Computed values

In4AlAs2Sb3 (Imm2) by EV93 (remark: doubtful: the gap is so narrow that the bands may be inverted) → hole effective mass (harmonic mean over directions) 0.058 m₀
MgHgS2 (Pmn21) by PBEsol (remark: doubtful) → hole effective mass (harmonic mean over directions) 0.637 m₀
Ga4NAs2Sb (Fmm2) by r2SCAN → hole effective mass (harmonic mean over directions) 0.146 m₀
ordered K2.5Li0.5Sb (R-3m) by PBEsol (remark: doubtful) → hole effective mass (harmonic mean over directions) 1.157 m₀
YScTa2Ir4SbP3 (Pm) by r2SCAN (remark: doubtful) → hole effective mass (harmonic mean over directions) 0.617 m₀
LaPtI (P-3m1) by mBEEF → hole effective mass (harmonic mean over directions) 0.921 m₀
FrAgS (Cmcm) by mTASK → hole effective mass (harmonic mean over directions) 1.372 m₀
SbAt3 (R-3), two-dimensional crystal, N = 2 layers by v2-sregTM → hole effective mass (harmonic mean over directions) 1.460 m₀
InSbTe3 (Pnma), two-dimensional crystal, 1-layer-thick film by r2SCAN+D3(BJ) → hole effective mass (harmonic mean over directions) 0.353 m₀
MgZnPb6S6Se2 (Imm2) by HSEsol → hole effective mass (harmonic mean over directions) 0.143 m₀
Ga2Te5 (digallium pentatelluride) (C2/m) by r2SCAN+D3(BJ) → hole effective mass (harmonic mean over directions) 0.296 m₀
ordered Sn0.125Ge0.25Si0.625 (I-42m) by mBJ → hole effective mass (harmonic mean over directions) 0.206 m₀, median photon energy of the optical transitions 4.081 eV
ordered MgSb0.5As1.5 (Cmc2_1) by PBEsol → hole effective mass (harmonic mean over directions) 0.263 m₀, median photon energy of the optical transitions 2.906 eV
KNaC2 (Pnma) by LDA → hole effective mass (harmonic mean over directions) 1.862 m₀
ordered MgTe0.75S0.25 (Amm2) by SOGGA → hole effective mass (harmonic mean over directions) 0.484 m₀, highest Γ-point phonon frequency of the simulation cell 321.7 cm^-1
1T-SnSSe by GLLB-SC → hole effective mass (harmonic mean over directions) 0.766 m₀
TaNbSbO7F (Amm2) by r2SCAN → hole effective mass (harmonic mean over directions) 2.190 m₀
MnAuO3 (P2_1/m) by r2SCAN+rVV10 (remark: not the ground state) → hole effective mass (harmonic mean over directions) 2.132 m₀, largest local spin magnetic moment μ_spin 3.385 μB
GaAlS3 (Pnma) by PBEsol → hole effective mass (harmonic mean over directions) 1.314 m₀, arithmetic mean of the Voigt and Reuss shear moduli 24.21 GPa, Young's modulus (Voigt–Reuss–Hill average) 61.09 GPa, Hill-averaged Poisson ratio 0.262, aggregate compressional wave velocity VP 4.905 km s⁻¹
MgLaNO (Pca21) by r2SCAN+D3(BJ)-ATM → hole effective mass (harmonic mean over directions) 0.874 m₀
NiCl2 (nickel dichloride) (P6_3mc), two-dimensional crystal, 1-layer-thick film by HISS → hole effective mass (harmonic mean over directions) 0.774 m₀, largest local spin magnetic moment μ_spin 1.713 μB
ordered HfS0.5Se1.5 (Pmn2_1), two-dimensional crystal, 1-layer-thick film by mTASK → hole effective mass (harmonic mean over directions) 0.234 m₀
Si3CO8 (C2) by r2SCAN (remark: doubtful) → hole effective mass (harmonic mean over directions) 5.406 m₀
2H-SnS2 (P-3m1), sheet, 1 layer by rev-vdW-DF2 → hole effective mass (harmonic mean over directions) 0.469 m₀
HfSnS4 (Pmc2_1) by TASK → hole effective mass (harmonic mean over directions) 1.009 m₀
Hg2Zn8S2Te5Se3 (C2) by LDA → hole effective mass (harmonic mean over directions) 0.162 m₀, energy of mixing ΔE_mix (reference states: HgZn4SSe4 and HgZn4STe4, both in space group I-4m2) 11.36 meV atom⁻¹
hexagonal SrNiO3 (P63/mmc) by LDA → hole effective mass (harmonic mean over directions) 3.224 m₀
Mg2GeSi2O8 (C2/m) by PBEsol (remark: doubtful) → hole effective mass (harmonic mean over directions) 5.994 m₀
CsLiAg2Br4 (I222) by r2SCAN → hole effective mass (harmonic mean over directions) 0.823 m₀
Lu2TaNbO8 (P2) by r2SCAN → hole effective mass (harmonic mean over directions) 1.780 m₀, energy of mixing ΔE_mix (reference states: LuTaO4 and LuNbO4, both in space group P2/c) 0.604 meV atom⁻¹
GaAl3As2Sb2 (Cm) by TM → hole effective mass (harmonic mean over directions) 0.193 m₀
ordered HgSe0.75S0.25 (Pm) by r2SCAN+D3(BJ) → hole effective mass (harmonic mean over directions) 0.729 m₀